Simulation summary

compound & symmetry & theory & remark & bulk over shear modulus & longitudinal sound speed [km/s] & transverse sound speed [km/s] & mean sound speed [km/s] & Debye temperature [K] & minimum lattice thermal conductivity [W/(m K)] \\
\hline
Ba$_{6}$TeSe$_{2}$S$_{3}$ & C2/m & r²SCAN+rVV10 & - & 1.74 & 3.94 & 2.25 & 2.50 & 226 & 0.44 \\
intermetallic La$_{8}$CoIr$_{2}$ & C2/m & DFT-r2SCAN & metallic, and in good metals electrons carry most of the heat & 2.67 & 2.91 & 1.45 & 1.63 & 152 & 0.32 \\